First-principles data

- GaN, Na substitutional on Ga, charge +1, spin 3/2, about C3v symmetry, nucleus: Na with 4 N at 2.22 to 2.23 Å, part of the defect, 2.23 Å from the atom with the most spin: r2SCAN on HSE06 geometries ²³Na NQCC -1.38 MHz, integrated spin magnetization in the atom's Voronoi volume 0.063 electrons
- cubic In$_2$O$_3$, Na substitutional on In, charge -1, spin 1/2, on the In site with 6 O at a mean 2.18 Å, about C1 symmetry, nucleus: Na with 6 O at 2.29 to 2.48 Å, part of the defect, 2.48 Å from the atom with the most spin: DFT-HSE06 (remark: this charge is never the stable one) ²³Na NQCC 3.36 MHz, η 0.37, integrated spin magnetization in the atom's Voronoi volume 0.002 electrons